Computed values

Crystal & System & Functional & Minimum Co-Rh distance from the solute [Å] & Co solute charge from Bader analysis [e] & on-site moment of the Co solute by Hirshfeld population analysis [Bohr magnetons] & Site volume of the Co solute from Voronoi tessellation [Å³] \\
\hline
Co-doped Σ9 (221)[1-10] symmetric tilt grain boundary of fcc Rh & most stable site, solute coverage of 1 atom per 0.87 nm² & r²SCAN & 2.43 & 0.42 & 2.13 & 13.4 \\